Computed values

Calculations on the reaction MoH2(EtCp)2* → MoH2(EtCp)* + (EtCp)* on Mo(110) precovered with 1.7 (EtCp) per nm² (simulation cell of 1.75 nm² in the surface plane) with harmonic transition-state theory on rev-vdW-DF2 (remark: this method missed its lab check on clean surfaces' barriers; only an estimate, as no saddle converged; may be too fast, as any rise to the separated fragments isn't counted) yield a log10 of the reaction probability per collision from the gas (300 °C, if the layer doesn't block it) of 0.0.
With harmonic transition-state theory on RPBE//rev-vdW-DF2, we obtain for the reaction SiCl2* → SiCl* + Cl* on Ni/Si-terminated NiSi(111) precovered with 3.5 Cl per nm² (1.16 nm² cell) (remark: the saddle has no imaginary mode on a rigid slab; the surface itself rearranges; any barrier to entering the layer is left out) a log10 of the reaction probability per collision from the gas (300 °C, if the layer doesn't block it) of -0.6.
Calculations on MoI4* → MoI3* + I* over Si-terminated tetragonal MoSi2(112) in the presence of 4.0 N(CH3)2 per nm² (simulation cell of 1.24 nm² in the surface plane) with harmonic transition-state theory on rev-vdW-DF2 (remark: this method missed its lab check on clean surfaces' barriers; the saddle has no imaginary mode on a rigid slab; the layer rearranges into a higher form than its reference, and a lower one may exist; may be too fast, as any rise to the separated fragments isn't counted) yield a log10 of the reaction probability per collision from the gas (300 °C, if the layer doesn't block it) of -9.1.
Calculations on the reaction Ru(cymene)(tmm)* → Ru(CH2C(CH)CH2)(cymene)* + H* on Ru(0001) precovered with 7.5 NH per nm² (1.59 nm² cell, cymene: p-cymene, tmm: trimethylenemethane) with harmonic transition-state theory on r2SCAN+rVV10//rev-vdW-DF2 (remark: the same calculation in rev-vdW-DF2 missed its lab check on clean surfaces' barriers; the layer has a lower arrangement that the search missed; any barrier to entering the layer is left out; may be too fast, as any rise to the separated fragments isn't counted) yield a log10 of the reaction probability per collision from the gas (300 °C, if the layer doesn't block it) of -1.2.